optB86b-vdW gives the (110) surface of thortveitite-type In2Ge2O7 (C2/m) (10.6 Å film) a calculated E_gap of 1.46 eV. As measured, bulk In2Ge2O7 (C2/m) has a band gap of 4.43 eV.
SevenNet-0 (machine-learned potential) gives the (100) surface plane of HgMg4Te5 (I-4) (10.2 Å film) a surface energy of 0.42 J/m².